## C7H6ClNO4S (P-1), -1% uniaxial strain along [001]
HSE12 results
remark: doubtful: the cell may not be fully relaxed
calculated Eg: 3.98 eV

## MoCrIr6 (P4/mmm)
LDA results
net magnetization: 0.23 μB per atom